Within PBEsol, the molybdenum chromium indium carbide MoCrInC (space group No. 187) is found to have a density of 8.53 g/cm³, an energy above competing phases of 98 meV/atom and a states at Fermi level of 0.65 per eV per atom. Within HSE06, Ba2SiTe4 (space group P21/m) is found to have a calculated least direct gap of 1.91 eV. the Cr2 F9 In1 O3 W2 (01-18) surface (space group No. 155) was studied in r2SCAN, where its ionization potential equals 5.4 eV. As1 O1 (space group No. 14) was studied in r2SCAN+rVV10, where its calculated least direct gap equals 1.52 eV.